First-principles data

| Compound | Case | Functional | Remark | Result |
|---|---|---|---|---|
| intermediate in the aqueous cleavage of the Si-C bond of SiF3-CH2Si(OH)3 (a cluster model of SiC or SiCO) by OH⁻ | 3 further explicit waters, etchant at 1 mol/L, associative path; at this point: adduct | B3LYP-D4/C-PCM | - | Si–C distance to the leaving group 1.930 Å |
| protonolysis reaction SiH(CH3)3(g) + HBr(g) → SiHBr(CH3)2(g) + CH4(g) | - | ωB97X-D3(BJ) | - | bond length r(Si–C) (reactant 1, reacting bond) 1.87 Å; Mayer's bond order for the reacting silicon-carbon bond in the first-listed reactant 1.11; Si partial charge in the first reactant (Hirshfeld scheme) 0.36 e; r(H-Br) for the reacting bond of reactant 2 1.42 Å; Mayer bond index for the H-Br bond that reacts in the second reactant 0.99 |
| second transition state in the aqueous cleavage of the Si-C bond of SiF3-C≡CH (a cluster model of a low-k film, as made or after a plasma) by water | 3 further explicit waters, in pure water, associative path; at this point: H transfer | B3LYP-D4/C-PCM | - | Si–C distance to the leaving group 1.840 Å; imaginary frequency (absolute value) 475 cm^-1 |
| the transition state of the gas-phase reaction CoCp2 + Si(OH)3(Si(OH)3) → Co(Si(OH)3)Cp + Si(OH)3(cyclo[CHCHCHCHCH]) | quartet path; second reactant: a molecular model of an oxygen vacancy, which is an Si-Si bond; surface modeled: silica | ωB97X-D3(BJ) | another of the model's groups binds in the highest saddle, which may lie too low | forming Si–C bond length 2.07 Å; MBO of the forming Si–C bond 0.67 |
| third transition state in the aqueous cleavage of the Si-C bond of SiF3-CH2NH2 (a cluster model of a low-k film, as made or after a plasma) by F⁻ | 3 further explicit waters, etchant at 1 mol/L, associative path; at this point: Si-C breaks and 3 H transfers | B3LYP-D4/C-PCM | - | Si–C distance to the leaving group 2.905 Å; imaginary frequency (absolute value) 260 cm^-1 |
| gas-phase insertion pathway from Si(CH3)4 + SiF2 to CH3Si(CH3)2SiF2CH3 | - | ωB97X-D3(BJ) | - | bond length r(Si–C) (reactant 1, reacting bond) 1.88 Å; Mayer's bond order for the reacting silicon-carbon bond in the first-listed reactant 1.12; Si partial charge in the first reactant (Hirshfeld scheme) 0.39 e |
| product complex of the gas-phase reaction Hf(CH3)2Cp2 + SiH(NH2)3 → HfH(CH3)2Cp + Si(NH2)3(cyclo[CHCHCHCHCH]) | singlet; second reactant: a molecular model of a hydride on nitride; surface modeled: silicon nitride | ωB97X-D3(BJ) | - | r_Si–C (bond formed during the reaction) 1.89 Å; Mayer bond order (MBO) of the Si–C bond created during the reaction 0.96 |
| second intermediate in the aqueous oxidation of the Si-C bond of SiF3-CH2SiH3 (a cluster model of SiC or SiCO) by H2O2 with F⁻ | 3 further explicit waters, etchant at 1 mol/L, its parts already together, multistep oxidation; at this point: adduct | B3LYP-D4/C-PCM | - | Si–C distance to the leaving group 1.923 Å; new Si–O bond length 1.849 Å; angle between the newly bound group and the leaving group at the reaction center 87 deg |
| first transition state in the aqueous cleavage of the Si-C bond of SiF3-CH2CH2SiH3 (a cluster model of SiC or SiCO) by F⁻ | 3 further explicit waters, etchant at 1 mol/L, associative path; at this point: Si-F forms and Si-O forms | B3LYP-D4/C-PCM | - | Si–C distance to the leaving group 1.864 Å; imaginary frequency (absolute value) 88 cm^-1 |
| first transition state in the aqueous cleavage of the Si-C bond of Si(OH)F2-CH3 (a cluster model of a low-k organosilicate) by HF with H3O⁺ | 3 further explicit waters, etchant at 1 mol/L, its parts already together, associative path; at this point: Si-F forms and H transfer | B3LYP-D4/C-PCM | - | Si–C distance to the leaving group 1.840 Å; imaginary frequency (absolute value) 218 cm^-1; forming Si–F bond distance 2.188 Å; angle between the forming bond and the leaving-group bond 82 deg |
| intermediate in the aqueous oxidation of the Si-C bond of Si(OSiH3)(OH)2-CH3 (a cluster model of a low-k organosilicate) by H2O2 with F⁻ | 3 further explicit waters, etchant at 1 mol/L, its parts already together, multistep oxidation; at this point: adduct | B3LYP-D4/C-PCM | - | Si–C distance to the leaving group 1.873 Å |